Within r2SCAN with HSE06 band edges, the point defect Sc$_{\mathrm{Ba}}$ in Ba$_2$ScO$_3$F [I4mm] (2a site at x = 0, y = 0, z = 0.28, growth conditions giving the lowest defect formation energy) is found to have a ΔH$_f$ (E$_F$ = E$_{VBM}$ + E$_g$/2) of 0.75 eV.

Within r2SCAN with HSE06 band edges, the point defect F$_{\mathrm{O}}$ in X1 phase Y$_2$SiO$_5$ (site 4e, (x, y, z) = (0.11, 0.12, 0.94), μ limit with the lowest defect E$_{form}$) (remark: further charges may be stable) is found to have a ΔH$_f$ (E$_F$ = E$_{VBM}$ + E$_g$/2) of -0.43 eV.

The point defect F$_{\mathrm{I}}$ in rhombohedral BiI$_3$ (in equilibrium with the host's decomposition products) was studied in r2SCAN+rVV10 with HSE06 band edges, where its ΔH$_f$ (E$_F$ = E$_{VBM}$ + E$_g$/2) equals 0.62 eV.

Within r2SCAN with HSE06 band edges, the point defect Pd$_{\mathrm{Pt}}$ in MgPdPt$_2$O$_6$ [Cmmm] (in equilibrium with the host's decomposition products) (remark: further charges may be stable) is found to have a ΔH$_f$ (E$_F$ = E$_{VBM}$ + E$_g$/2) of 0.41 eV.